Within r2SCAN+D4, hexagonal GeSb$_4$Te$_7$ (P-3m1) is found to have an electron density-of-states effective mass of 1.00 mₑ, a minimum interband spacing to the next-higher band over near-edge electron states of 0.00 eV, a smallest principal value of the conduction-band effective mass tensor of 0.19 mₑ, an electron effective mass in the heaviest direction of 0.66 mₑ, a vertical energy gap from the conduction band edge to the next band up of 0.16 eV and a hole density-of-states effective mass of 0.15 mₑ.